Computed values

amorphous GeS2, one Cl2 molecule, at one cell's bottleneck, centred 1.91 Å from the nearest atom of the undisturbed glass, closest contact Cl to S 3.06 Å | PBE0-D3(BJ) on r²SCAN+rVV10 geometries (remark: not checked against measurements; a learned potential made the glass; for the intact gas, which may also react with the glass) | energy barrier for permeation from the gas phase to the highest saddle point on the most favourable path through the glass: 0.82 eV | activation energy for diffusion, from the most stable site to the top of the easiest path through the glass: 1.24 eV
amorphous TiSi2O6, one Ar atom, at one cell's bottleneck, in a ring of 1 Ti, 7 Si and 8 O atoms, centred 1.75 Å from the nearest atom of the undisturbed glass, closest contact Ar to O 2.66 Å | rev-vdW-DF2 on r²SCAN+rVV10 geometries (remark: not checked against measurements; a learned potential made the glass) | energy barrier for permeation from the gas phase to the highest saddle point on the most favourable path through the glass: 1.41 eV | activation energy for diffusion, from the most stable site to the top of the easiest path through the glass: 1.69 eV
amorphous GeSe2, one CH4 molecule, at one cell's bottleneck, in a ring of 10 Ge and 10 Se atoms, centred 2.56 Å from the nearest atom of the undisturbed glass, closest contact H to Se 2.61 Å | r²SCAN on r²SCAN+rVV10 geometries (remark: not checked against measurements; a learned potential made the glass) | energy barrier for permeation from the gas phase to the highest saddle point on the most favourable path through the glass: 0.79 eV | activation energy for diffusion, from the most stable site to the top of the easiest path through the glass: 0.75 eV
a-Sc2O3, one N2 molecule, at one cell's bottleneck, in a ring of 4 Sc and 4 O atoms, centred 1.25 Å from the nearest atom of the undisturbed glass, closest contact N to O 2.25 Å | rev-vdW-DF2 on r²SCAN+rVV10 geometries (remark: not checked against measurements; a learned potential made the glass; bonds of the glass change; for the intact gas, which may also react with the glass; one of the path's saddles is unconfirmed, so the barrier may be too low; a lower path may be missing) | energy barrier for permeation from the gas phase to the highest saddle point on the most favourable path through the glass: 3.89 eV | activation energy for diffusion, from the most stable site to the top of the easiest path through the glass: 2.80 eV
a-Y2Si2O7, one H2O molecule, at the migration bottleneck of one glass model, centred 1.81 Å from the nearest atom before gas insertion, tightest contact 1.35 Å from guest H to host O | r²SCAN on r²SCAN+rVV10 geometries (remark: not checked against measurements; a learned potential made the glass; bonds of the glass change; for the intact gas, which may also react with the glass; the gas reacts beyond the saddle; a lower path may be missing) | energy barrier for permeation from the gas phase to the highest saddle point on the most favourable path through the glass: 2.02 eV | activation energy for diffusion, from the most stable site to the top of the easiest path through the glass: 2.71 eV